Calculated properties

We ran HSE06 on spinel ZnGa2O4 (Fd-3m) and found that its theoretical width of the largest electronic gap close to EF is 4.383 eV and its theoretical electronic gap between occupied and empty levels is 4.383 eV.
We ran DD-RSH-CAM+SOC on a neutral selenium antisite on the tellurium site (site 3 of 4) in Ge7SSe2Te4 (Cm) (calculated in a cell of 42 atoms) and found that its theoretical width of the largest electronic gap close to EF is 0.382 eV and its theoretical electronic gap between occupied and empty levels is 0.382 eV.
When a neutral silver antisite on the bismuth site in ZrBi3Ag3S8 (R-3m) (calculated in a cell of 30 atoms) is calculated with HSE12, the theoretical width of the largest electronic gap close to EF is 1.115 eV and the theoretical electronic gap between occupied and empty levels is 0.262 eV.
We ran DSH on Bi2CaLi2Na2 (R-3m) and found that its theoretical width of the largest electronic gap close to EF is 1.104 eV and its theoretical electronic gap between occupied and empty levels is 1.104 eV.